DFT results

a free-standing ZrO$_{2}$ slab (parent phase: monoclinic P21/c, orientation: (-111), cation layers: 5) (pristine surface, (2×1) cell) was studied in r²SCAN+rVV10 (remark: not checked against measurements; the k-mesh can miss a band edge), where its electron affinity measured from the bulk E$_{C}$ to the mean of the two surface vacuum levels equals 3.02 eV.
Within r²SCAN+rVV10, a free-standing HfO$_{2}$ slab (parent phase: monoclinic P21/c, orientation: (-111), cation layers: 5) (1 HF adsorbed on each surface per 44 Å² cell) (remark: not checked against measurements; sensitive to the arrangement of H; the k-mesh can miss a band edge) is found to have a bulk-referenced EA on the higher-vacuum-level side of the slab of 3.04 eV and an electron affinity E$_{vac}$ − E$_{C}$ (bulk E$_{C}$, lower of the two faces' vacuum levels) of 2.31 eV.
a free-standing (101) film of 5 cation layers cut from tetragonal (P42/nmc) Hf0.5Zr0.5O2 (indexed on a 3.6 × 3.6 × 5.2 Å cell, Hf and Zr in alternate planes, at -3% biaxial strain, bare) was studied in one-shot HSE06 on r²SCAN+rVV10 orbitals and geometries (remark: not checked against measurements; the k-mesh can miss a band edge), where its E$_{ea}$ relative to the bulk conduction-band edge (positively polarised face) equals 1.94 eV and its bulk-based EA of the negatively polarized surface equals 2.49 eV.
a free-standing (100) film of 6 cation layers cut from cubic (fluorite, Fm-3m) CeO2 (with 2 H2O taken up on each face per 29 Å² cell) was studied in r²SCAN+rVV10 (remark: not checked against measurements; sensitive to the arrangement of H; the k-mesh can miss a band edge), where its electron affinity measured from the bulk E$_{C}$ to the mean of the two surface vacuum levels equals 4.10 eV.
Within one-shot HSE06 on r²SCAN+rVV10 orbitals and geometries, a (110)-cut slab of B1-MgO (Fm-3m) with 10 cationic layers and vacuum on both sides (2×2 supercell, 2 NH$_{3}$ adsorbed on each surface per 50 Å² cell) (remark: not checked against measurements; sensitive to the arrangement of H; the k-mesh can miss a band edge) is found to have an electron affinity measured from the bulk E$_{C}$ to the mean of the two surface vacuum levels of -0.05 eV.